Formula & System & Functional & Remark & Q_Bader of Cl (ground state) [e] & Atoms-in-molecules (AIM) charge on Cl with the core vacancy present and its charge counted [e] & Change in adsorbate Bader electron population from the ground state to the core-hole state (overestimates electron transfer) \\
\hline
bare (110) face of RuAl & Cl atom (in Cl4Ta; bonded to Ta, and to 2 Ru of the surface) of reacted TaCl5 (split into Cl4Ta (on Al and Ru) and Cl (on Al and Ru)), coverage 1.00 per nm² & r2SCAN on r2SCAN+rVV10 geometries & other products may be lower & -0.56 & -0.05 & 0.64 \\
a-Al2O3 (7.2 OH/nm²) & Cl atom (bonded to Al; accepting 2 H bonds from O) of intact adsorbed AlMe2Cl, coverage 0.90 per nm² & r2SCAN on r2SCAN+rVV10 geometries & one small patch, and a learned potential made the glass; the surface is metastable, as it has a lower form; a bond of the surface opens & -0.82 & -0.02 & 0.11 \\
dried amorphous SiO2, with strained, exposed Si and 1.4 free OH per nm² & Cl atom (bonded to Mo, and to Si of the surface) of intact adsorbed MoOCl4, coverage 0.69 per nm² & r2SCAN on r2SCAN+rVV10 geometries & one small patch, and a learned potential made the glass; the surface is metastable, as it has a lower form; at best metastable, as a reacted form is lower & -0.61 & 0.03 & 0.16 \\
pristine Cu(111) & Cl atom (in Cl3MoO; bonded to Mo, and to 2 Cu of the surface) of the adsorbed product of the step MoOCl4 → MoOCl3* + Cl*, coverage 1.14 per nm² & r2SCAN on r2SCAN+rVV10 geometries & may be in another magnetic state; the product may have lower forms & -0.56 & -0.04 & 0.67 \\
(2×2)-O/Ru(0001) (0.25 ML, hcp hollow) & Cl atom (bonded to 3 Ru of the surface) of the adsorbed product of the step HfCl4 → HfCl3* + Cl*, coverage 0.99 per nm² & r2SCAN on r2SCAN+rVV10 geometries & the product may have lower forms & -0.42 & 0.00 & 0.63 \\
bare W(110) & Cl atom (in Cl2Ti; bonded to Ti, and to W of the surface; one of 2 alike) of reacted TiCl4 (split into Cl2Ti (on W) and 2 × Cl (on W)), coverage 0.88 per nm² & r2SCAN on r2SCAN+rVV10 geometries & other products may be lower & -0.67 & -0.08 & 0.62 \\
(OH + H)/Si(100)-(2×1) (one pair per dimer, all OH on one side of the row) & Cl atom (bonded to Zr; one of 4 alike) of intact adsorbed ZrCl4, coverage 0.85 per nm² & r2SCAN on r2SCAN+rVV10 geometries & - & -0.65 & 0.02 & 0.13 \\
O(2×1)/Mo(110) with threefold-hollow adsorption at θ_O = 0.5 & Cl atom (bonded to 3 Mo of the surface) of reacted SiMe3Cl (split into C3H9Si (on O) and Cl (on Mo)), coverage 0.89 per nm² & r2SCAN on r2SCAN+rVV10 geometries & other products may be lower & -0.57 & -0.05 & 0.49 \\
Ir(111) surface with a 1/4 ML (2×2) oxygen overlayer in fcc hollow sites & Cl atom (bonded to 2 Ir of the surface) of reacted SiMeCl3 (split into CH3Cl2Si (on Ir and O) and Cl (on Ir)), coverage 0.98 per nm² & r2SCAN on r2SCAN+rVV10 geometries & other products may be lower & -0.35 & 0.03 & 0.64 \\
bare (100) face of TiN & Cl atom (bonded to Ti of the surface; one of 2 alike) of the adsorbed product of the step HfCl3* → HfCl2* + Cl* (earlier: HfCl4 dissociates at its bond to Cl), coverage 0.86 per nm² & r2SCAN on r2SCAN+rVV10 geometries & the product may have lower forms & -0.67 & -0.01 & 0.50 \\